FePd2Pt [P4/mmm]
functional: r²SCAN
unscreened plasma energy of free electrons: 5.73 eV
least unscreened plasma energy over polarisations: 5.68 eV
lowest plasmon: 23.28 eV
plasmonic quality −ε1/ε2 at 633 nm: 0.31
sunlight absorbed by an opaque piece: 32 %
daylight through a 10 nm film: 14 %